Simulation summary

| Formula | Case | Theory | Remark | Core-level N 1s binding-energy shift (relative to N bonded to 2 C and Hf in gaseous HfCp(NMe2)3) [eV] |
|---|---|---|---|---|
| α-cristobalite SiO2(101) with 4.9 single silanols per nm² | N atom (in C10H18HfNO; bonded to 2 C and Hf) of the adsorbed product of the step O-Hf(C5H5)(NMe2)2* + iPrOH → O-Hf(C5H5)(NMe2)(OiPr)* + HNMe2 (earlier: HfCp(NMe2)3 binds at O-H and loses NMe2 as HNMe2), coverage 0.61 per nm² | HSE06 ΔSCF on r2SCAN+rVV10 geometries | not checked against measurements; the product may have lower forms | 0.24 |